Calculated properties

- PtAsBr (space group P3m1, #156): PBE+D3(BJ) formation energy -0.32 eV per atom
- NiAg₂Cu₂Al₅ (space group Cm, #8): DFT-PBE (remark: doubtful: it includes the strain energy of another functional's geometry) formation energy -0.18 eV per atom
- Cd₆Mg₅HgS₆Te₆ (space group P31m, #157): WC (remark: doubtful: it includes the strain energy of another functional's geometry) formation energy -0.66 eV per atom
- SnGe2 (space group P-3m1): PET-OMat-S (machine-learned potential) formation energy 0.04 eV per atom
- CaPt₃O₄ (space group Pm-3n, #223): MACE-MPA-0 (machine-learned potential) formation energy -1.19 eV per atom
- Sb₃InGa₂Se₆Te₃, nanosheet: SevenNet-l3i5+D3(BJ) (machine-learned potential) formation energy -0.26 eV per atom
- Al2In2AsSb3 (space group Cmm2): DFT (r2SCAN) (remark: doubtful: it includes the strain energy of another functional's geometry) formation energy -0.30 eV per atom
- Hf₂ZrIn₃C₆ (space group P2/m, #10): PET-OMAD-S (machine-learned potential) formation energy 0.37 eV per atom
- ordered NbTe₁.₅S₀.₅, nanosheet: DFT-PBEsol formation energy -0.60 eV per atom
- Sc2TaNbO8 (space group P2): DFT-PBEsol formation energy -3.23 eV per atom
- CoNiAl2 (space group P21): DFT-PBEsol formation energy -0.54 eV per atom
- In₂Al₂As₂PSb (space group Amm2, #38): DFT-PBEsol formation energy -0.23 eV per atom